Calculated properties

[PBE+D3(BJ)] Sb3GaSe4Te2, Br substituting for Se (site 1 of 4) in a sheet, 1 in 8 (remark: doubtful): work function φ = 4.2 eV
[PBEsol] PtNiSi2 (space group Pmc21), (010) surface, 17.6 Å film: work function φ = 4.6 eV
[rVV10] rhombohedral CrCl3 (space group R-3), neutral Cr vacancy, 32-atom cell, Cr-rich: formation energy = 5.3 eV
[HSEsol] Ga5InAs6 (space group Pm, monoclinic): calculated max. energy gap near E_F = 0.961 eV, calculated energy gap between occupied and unoccupied states = 0.961 eV